Computed values

Calculations on a free-standing Hf0.5Zr0.5O2 slab (parent phase: polar orthorhombic Pca21, orientation: (010), cation layers: 6) (polarization along c, alternating Hf and Zr planes, 2 O replaced by NH per 27 Å² cell on each surface) with LDA on r2SCAN+rVV10 geometries (remark: not checked against measurements) yield an E_surf (mean of both faces, relative to the crystal and free NH3 and H2O at 0 K) of 2.94 J m-2, a relative energy (references: monoclinic P21/c bulk, free NH3 and free H2O, 0 K) of 854.3 meV per cation, a parent-crystal ΔE vs. bulk monoclinic (P21/c) of 43.3 meV per cation and a reaction energy ΔE per replacement of O with NH on the pristine film, consuming NH3 and releasing H2O (negative if favourable) of 0.755 eV.

With RPBE on rescaled PBEsol geometries, we obtain for the (6 5 -1) face of Nb (niobium) (space group Im-3m) (vicinal to (110), no surface reconstruction) (remark: not checked against measurements) an E_surf of 2.04 J m-2.

Calculations on a (10-10) slab of Ti5Si3 (pentatitanium trisilicide) (space group P63/mcm) (outer planes as cut: Ti2/Si2/Si2/Ti2 at depths of 0.0/0.4/1.8/2.1 Å) with optB88-vdW//rev-vdW-DF2 (remark: not checked against measurements) yield an E_surf (at mid-range chemical potentials) of 2.91 J m-2.

Calculations on a (501) slab of Rh (rhodium) (space group Fm-3m) (vicinal to (100), no surface reconstruction) with RPBE on rescaled PBEsol geometries (remark: not checked against measurements) yield an E_surf of 2.26 J m-2.

Calculations on a slab model of the orthorhombic Pbcn HfO2 (011) surface (free-standing, 8 cation layers) (Miller indices referred to a 4.9 × 5.7 × 5.2 Å cell, clean surface) with HSE06 on r2SCAN+rVV10 geometries (remark: not checked against measurements) yield an E_surf (mean of both faces) of 1.71 J m-2, an energy above the bulk monoclinic (P21/c) polymorph of 569.8 meV per cation, a parent-crystal ΔE vs. bulk monoclinic (P21/c) of 65.5 meV per cation and an unsigned vacuum potential jump ΔV_vac between opposite faces of 0.01 eV.

Calculations on a freestanding ZrO2 membrane with (001) faces and 6 cation layers, derived from the monoclinic P21/c polymorph (unpassivated) with HSE06 on r2SCAN+rVV10 geometries (remark: not checked against measurements) yield an E_surf (mean of both faces) of 1.48 J m-2, an energy above the bulk monoclinic (P21/c) polymorph of 412.2 meV per cation and an unsigned vacuum potential jump ΔV_vac between opposite faces of 0.00 eV.

Calculations on a (331) slab of CoSi2 (cobalt disilicide) (space group Fm-3m) (outer planes as cut: Si/Si/Co/Si at depths of 0.0/0.6/0.9/1.2 Å) with rev-vdW-DF2 (remark: not checked against measurements) yield an E_surf (at mid-range chemical potentials) of 2.03 J m-2, an E_surf (Si-poor limit) of 2.07 J m-2 and an E_surf (Si-rich limit) of 1.98 J m-2.

Calculations on a (001) slab of NbAl3 (niobium trialuminide) (space group I4/mmm) (outer planes as cut: Al2/AlNb/Al2/AlNb at depths of 0.0/2.2/4.3/6.5 Å, axes: 3.8 × 3.8 × 8.6 Å) with RPBE//rev-vdW-DF2 (remark: not checked against measurements) yield an E_surf (at mid-range chemical potentials) of 1.73 J m-2.

Calculations on the (4 3 -1) surface of Mo (space group Im-3m) (unreconstructed, vicinal to (110)) with LDA on rescaled PBEsol geometries (remark: not checked against measurements) yield an E_surf of 3.43 J m-2.

Calculations on an unsupported w-ZnO(10-10) film (P6_3mc, 8 cation layers) (unpassivated) with LDA on r2SCAN+rVV10 geometries (remark: not checked against measurements) yield an E_surf (mean of both faces) of 1.14 J m-2, a relative energy (bulk P63mc wurtzite taken as zero) of 148.7 meV per cation and an unsigned vacuum potential jump ΔV_vac between opposite faces of 0.00 eV.

With RPBE//rev-vdW-DF2, we obtain for a (112) slab of ZrAl3 (zirconium trialuminide) (space group I4/mmm) (outer planes as cut: Al2/AlZr/Al2/AlZr at depths of 0.0/0.7/1.3/2.0 Å, axes: 4.0 × 4.0 × 17.3 Å) (remark: not checked against measurements) an E_surf (at mid-range chemical potentials) of 1.33 J m-2.

With r2SCAN+rVV10, we obtain for a freestanding anatase (I41/amd) TiO2 (101) slab with 4 cation layers (2×1 supercell, 2 × (O adsorbed as peroxide) per 39 Å² cell on each surface) (remark: not checked against measurements) an E_surf (mean of both faces, relative to the crystal and free O2 at 0 K) of 1.37 J m-2, an energy change on O2 uptake by the bare film to form peroxide, per oxygen atom added (negative if favored) of 0.636 eV, an unsigned vacuum potential jump ΔV_vac between opposite faces of 0.01 eV and an ionization potential change ΔI compared with the bare slab (bulk valence band top to vacuum level, both faces averaged) of -0.06 eV.

With rev-vdW-DF2, we obtain for the (101) surface of VAl3 (space group I4/mmm) (outer planes as cut: V/Al/Al/Al at depths of 0.0/0.9/1.7/2.6 Å, axes: 3.8 × 3.8 × 8.3 Å) (remark: not checked against measurements) an E_surf (at mid-range chemical potentials) of 2.98 J m-2, an E_surf (Al-poor limit) of 2.73 J m-2 and an E_surf (Al-rich limit) of 3.22 J m-2.

With one-shot HSE06 on r2SCAN+rVV10 orbitals and geometries, we obtain for a free-standing rock-salt (Fm-3m) MgO(100) slab with 8 cation layers (2×2 supercell, 2 HF adsorbed on each surface per 35 Å² cell) (remark: not checked against measurements) an E_surf (mean of both faces, relative to the crystal and free HF at 0 K) of -0.12 J m-2, an energy relative to the bulk rock salt (Fm-3m) phase and free HF at 0 K of -17.1 meV per cation and an average adsorption energy E_ads per HF molecule, referenced to the clean slab (negative if favourable) of -1.209 eV.

With optB88-vdW//rev-vdW-DF2, we obtain for the (210) surface of Mo3Al (space group Pm-3n) (outer planes as cut: Mo/AlMo4/Mo/Al at depths of 0.0/0.6/1.1/1.7 Å) (remark: not checked against measurements) an E_surf (at mid-range chemical potentials) of 3.06 J m-2.

With rev-vdW-DF2, we obtain for the (111) surface of NiSi (space group Pnma) (outer planes as cut: Si/Ni/Ni/Si at depths of 0.0/0.7/1.0/1.7 Å, axes: 5.2 × 3.4 × 5.6 Å) (remark: not checked against measurements; the surface reconstructs far from this termination) an E_surf of 1.99 J m-2.

With LDA on rescaled PBEsol geometries, we obtain for the (553) surface of NiSi2 (fluorite structure, unreconstructed, terrace ending in a whole Si-Ni-Si layer, vicinal to (111), second lowest-energy edge termination in PBEsol at midway chemical potentials, whose least coordinated atom is Ni with 4 neighbours, with 1 fewer Si atom per period than the crystal and its terraces would have) (remark: not checked against measurements) an E_surf (chemical potentials midway between the pure elements' limits) of 1.52 J m-2.

Calculations on a free-standing rock-salt (Fm-3m) AlN(110) slab with 6 cation layers (unpassivated) with HSE06 on r2SCAN+rVV10 geometries (remark: not checked against measurements) yield an E_surf (mean of both faces) of 3.49 J m-2, a relative energy (bulk P63mc wurtzite taken as zero) of 1147.5 meV per cation, an energy of the crystal that it was cut from relative to the bulk wurtzite (P63mc) phase of 313.3 meV per cation and an unsigned vacuum potential jump ΔV_vac between opposite faces of 0.01 eV.

With PBEsol on r2SCAN+rVV10 geometries, we obtain for an isolated Al2O3(100) slab of 6 cation layers built from the θ phase (C2/m) (hkl for a 11.8 × 2.9 × 5.6 Å cell, 2×1 in-plane cell, +1 H2O per face per 33 Å²) (remark: the same calculation in r2SCAN+rVV10 missed its lab check) an E_surf (mean of both faces, relative to the crystal and free H2O at 0 K) of 0.39 J m-2 and an average adsorption energy E_ads per H2O molecule, referenced to the clean slab (negative if favourable) of -0.691 eV.

With optB88-vdW//rev-vdW-DF2, we obtain for a (102) slab of Rh2Si (space group Pnma) (outer planes as cut: Rh/Rh/Rh/Rh at depths of 0.0/0.1/0.3/0.7 Å, axes: 5.5 × 3.9 × 7.4 Å) (remark: not checked against measurements) an E_surf (at mid-range chemical potentials) of 2.40 J m-2.

Calculations on the (213) surface of Pt2Si (space group I4/mmm) (outer planes as cut: Pt/Pt/Si/Pt at depths of 0.0/0.7/1.0/1.3 Å, axes: 4.0 × 4.0 × 6.0 Å) with rev-vdW-DF2 (remark: not checked against measurements) yield an E_surf (at mid-range chemical potentials) of 2.05 J m-2, an E_surf (Si-poor limit) of 1.89 J m-2 and an E_surf (Si-rich limit) of 2.22 J m-2.

With r2SCAN+rVV10//rev-vdW-DF2, we obtain for a (130) slab of ScSi (scandium monosilicide) (space group Cmcm) (outer planes as cut: Si/Sc/Sc/Si at depths of 0.0/0.4/0.8/1.2 Å, axes: 4.0 × 9.9 × 3.7 Å) (remark: not checked against measurements) an E_surf of 1.89 J m-2.

With LDA on rescaled PBEsol geometries, we obtain for the (301) surface of Al (space group Fm-3m) (unreconstructed, vicinal to (100)) (remark: not checked against measurements) an E_surf of 1.19 J m-2. When Al (Fm-3m) is measured, the mean surface energy is 1.14 J/m² (at 23-32% of melting temperature, possibly oxidized surface, void annealing).